We ran HSE06 on r2SCAN geometries on an In atom (with a share of the trapped electrons; neighbours O at 2.20, 2.25, 2.41 and 2.44 Å; nearest metal Zn at 2.67 Å; 2.06 Å from the defect) at an O vacancy holding one H (charge -1; as H on metal; the missing O was bonded to 2 In, 1 Ga and 1 Zn; nearest metals In at 2.1 Å, Ga at 2.1 Å, Zn at 2.2 Å, In at 2.3 Å and Zn at 3.3 Å) in amorphous InGaZnO4 (remark: such values missed their lab check, which had only other elements; a learned potential made the glass; it may ionize in a larger cell; metals trap two of the electrons, and in HSE06 such forms are almost never as stable as charge +1) and found that its indium-115 quadrupolar coupling C_Q is -278 MHz and its quadrupolar asymmetry parameter η<sub>Q</sub> is 0.56.
We ran HSE06 ΔSCF on r2SCAN+rVV10 geometries on a Hf atom (in C2H8HfInO3; bonded to 3 O, and to 2 O of the surface) of the adsorbed product of the step Hf-O-H* + InMe3 → Hf-O-InMe2* + CH4 (earlier: HfCl4 binds at O-H and loses Cl as HCl, then H2O replaces the grafted group's Cl with OH, releasing HCl (three times)) on α-cristobalite SiO<sub>2</sub>(101) surface with 4.9 single silanol groups per nm² (coverage 0.61 per nm²) (remark: its lab check passed, but had no case like this; its calibration, in a metal, may not carry over; the product may have lower forms; less sure for a transition metal in a compound) and found that its Hf 4f7/2 core ionization energy (relative to the vacuum level of the surface with no adsorbate, calibrated using one experimental peak) is 22.48 eV.